Task: estimate the r2SCAN+rVV10 result for the In₂Se₃ monolayer (α-In₂Se₃ type) (at +4% biaxial strain, uniform polarization reversal at fixed lattice, starting with the fourfold metal below and sixfold above, s is the path length over all atoms) (remark: not checked against measurements).
Answer: energy relative to the start at s = 2.16 Å 102.9 meV per 5-atom cell and energy relative to the start at s = 2.46 Å 102.8 meV per 5-atom cell